First-principles data

According to PBEsol, antipolar orthorhombic (Pbca) Hf0.5Zr0.5O2 with Ba on 3.12% of the cation sites and compensating vacancies on 1.56% of the O sites (clamped to the polar phase's (001) plane at -3% biaxial strain, in its own lowest orientation, one quasi-random Zr16Hf15BaO63 cell) (remark: not checked against measurements) has a smallest of the three pseudocubic lattice parameters of 4.886 Å, a b$_{pc}$ (a$_{pc}$ ≤ b$_{pc}$ ≤ c$_{pc}$) of 5.104 Å and a length of the longest pseudocubic cell edge of 5.302 Å.
According to rev-vdW-DF2, Fe_2 on the (101) surface of α-cristobalite SiO$_2$ bearing 4.9 F atoms per nm² (lowest-energy isomer identified, without surface reaction) (remark: the same calculation in r2SCAN+rVV10 missed its lab check; rests on an intact structure that is metastable against reacting with the surface; the flat form isn't level) has an energy gain per atom on clustering of isolated adatoms (positive if clustering is favorable) of 1.31 eV, a detachment energy of one atom to an isolated adatom of 2.62 eV, an energy per metal atom referenced to the bulk phase of the metal of 3.56 eV and an energy released per atom on forming the adsorbed cluster from free gas-phase atoms (positive if exothermic) of 1.47 eV.
At the RPBE//rev-vdW-DF2 level, SiH3 adsorbed on Si-terminated CoSi2(111) precovered with 2.7 Me-amd per nm² (1.49 nm² cell, Me-amd: N,N'-dimethylacetamidinate) (remark: the same calculation in rev-vdW-DF2 missed its lab check on clean surfaces; the layer has a lower arrangement that the search missed; the clean surface's cell may differ in width) shows an adsorption energy relative to that on the clean surface (positive = destabilized) of 0.04 eV.
At the HSE06 on r2SCAN geometries level, an O atom (bonded to 1 In, 1 Ga and 2 Zn; 3.12 Å from the defect) at two interstitial H from a split H2 (charge 0; as one H on metal and a hydroxyl; the metals nearest to either H are Zn at 1.6 Å, Ga at 2.4 Å, Zn at 2.5 Å, Ga at 2.6 Å and Zn at 2.7 Å) in low-density non-crystalline InGaZnO$_4$ (mass density 5.53 g/cm³) (remark: such values missed their lab check; a learned potential made the glass) shows a ¹⁷O quadrupolar coupling constant C_Q of -4.65 MHz.
At the RPBE on r2SCAN geometries level, amorphous Cu$_{50}$Zr$_{50}$ with one Zr atom replaced by Nb (average over sites) (remark: not checked against measurements; a learned potential made the glass; only 1 site gave a value) shows a substitutional defect formation energy (bulk Nb and bulk Zr reservoirs) of 0.63 eV.
According to spin-polarized r2SCAN+rVV10 on geometries relaxed without spin, a ferroelectric o-phase (Pca21) Hf$_{0.5}$Zr$_{0.5}$O$_2$ (001) layer between two grounded O-terminated IrO$_2$ (100) contacts (8 cation planes thick, ordered alloy, rutile IrO2 strained to fit the film, abrupt single-domain model, polarization counted from cubic fluorite, with 1/2 O removed for each outermost cation at its top interface, polarized away from the top interface) (remark: the same calculation in HSE06 missed its lab check) has a φ$_{Bn}$ at the interface where P points from the electrode into the film of 2.41 eV, an electron Schottky barrier height with polarization pointing toward the interface of 1.43 eV, an E$_F$ − E$_V$ at the interface that the polarisation points away from of 2.18 eV and a hole injection barrier at the electrode to which the polarization points of 3.15 eV.
According to r2SCAN ΔSCF, vanadium (V, which isn't a vacancy) on Si's site next to interstitial F in 4H-SiC [P63mc] (4H polytype, charge 0, on the Si site with 4 C at 1.89 to 1.90 Å, atom: V with 1 F at 1.90 Å and 4 C at 1.94 to 1.99 Å, part of the defect) (remark: such values missed their lab check, which had only other elements) has a V 2p CLS vs. substitutional vanadium (V) on the Si site in charge state +1 of -0.30 eV, an initial-state part of the V 2p shift relative to vanadium (V, which isn't a vacancy) on Si's site at charge +1 of -0.22 eV and a final-state (screening) contribution to the V 2p core-level shift relative to substitutional vanadium (V, not a vacancy) on the Si site at charge +1 of -0.08 eV.
According to r2SCAN, V$_{N}$-H$_{i}$ in wurtzite AlN (charge -1, C1 but nearly Cs symmetry, atom: the defect's H, with 3 Al as neighbours) has a single-atom spring constant k$_{max}$ along the stiffest direction with all other atoms clamped of 16.9 eV/Å², an on-site force constant along the intermediate principal axis (all other atoms fixed) of 5.87 eV/Å², an on-site IFC (softest axis, other atoms fixed) of 4.57 eV/Å² and a harmonic ZPE(H) − ZPE(D) of 81 meV.